Calculated properties

[ωB97M-V//PBE0-D3(BJ)] gas-phase reaction TiI2 → TiI + I (remark: unsure, as CCSD(T) disagrees): bond dissociation enthalpy (BDE) at 298 K = 333.9 kJ mol⁻¹, Gibbs free energy change of the reaction at 298 K and 1 bar = 298 kJ mol⁻¹, Gibbs free energy change of the reaction at 500 K and 1 bar = 272 kJ mol⁻¹, Gibbs free energy change of the reaction at 700 K and 1 bar = 246 kJ mol⁻¹
[r2SCAN-D4//PBE0-D3(BJ)] gas-phase reaction Rh(thd)(CO)2 → Rh(CO)2 + thd, thd: 2,2,6,6-tetramethyl-3,5-heptanedionato (remark: not checked against measurements): bond dissociation enthalpy (BDE) at 298 K = 419.7 kJ mol⁻¹